Within r2SCAN, the barium lutetium gallium selenide Ba₂LuGaSe₅ in Cmc2₁ is found to have a net spin moment of 0.00 μB per atom.
the tantalum vanadium nitride Ta₅VN₆ in P-6m2 was studied in r2SCAN, where its heat of formation equals -1.32 eV per atom.
Within r2SCAN, the calcium bismuth tantalum oxide Ca₂BiTaO₆ in R3 is found to have a heat of formation of -2.79 eV per atom.
Within r2SCAN, the V-Re-Os-Al compound V₃Re₂Os₂Al in I4/mmm is found to have a net spin moment of 0.00 μB per atom.
the Co-Ru compound Co₃Ru in P6₃/mmc was studied in r2SCAN, where its net spin moment equals 1.63 μB per atom.
the rubidium barium niobium oxide RbBa₄Nb₁₁O₂₂ in P4/mmm was studied in r2SCAN, where its area-weighted mean surface energy from the Wulff construction equals 0.34 J m⁻², its fraction of the Wulff shape covered by the predominant {hkl} family equals 80 %, its flatness of the equilibrium crystal habit equals 7.96, its elongation of the Wulff shape equals 1 and its formation energy of a 5-nanometer particle equals -2.721 eV per atom.
Within r2SCAN, W₄Re₄Si₁₆H in Pmm2 (spin-restricted) is found to have a heat of formation of -0.15 eV per atom.
NiAs-type PtBi in P63/mmc was studied in r2SCAN, where its G equals 32 GPa and its Young's modulus E equals 89 GPa.